- V2Ga3 (space group P4/m): r2SCAN meta-GGA mean Bader basin volume (V) 11.9 Å³, mean Bader basin volume (Ga) 15.9 Å³
- Ba9Ta2(N3)N9 (space group P-1): r2SCAN meta-GGA mean Bader basin volume (Ba) 26.5 Å³, mean Bader basin volume (Ta) 12.8 Å³, mean Bader basin volume (N) 18.4 Å³
- Sc2TaNbC4 (space group P2/m): r2SCAN meta-GGA mean Bader basin volume (Sc) 8.9 Å³, mean Bader basin volume (Ta) 10.9 Å³, mean Bader basin volume (Nb) 10.8 Å³, mean Bader basin volume (C) 13.6 Å³
- Ba2 Ge3 Ni1 (space group Fmmm, orthorhombic): r2SCAN meta-GGA mean Bader basin volume (Ba) 28.0 Å³, mean Bader basin volume (Ni) 20.4 Å³, mean Bader basin volume (Ge) 27.1 Å³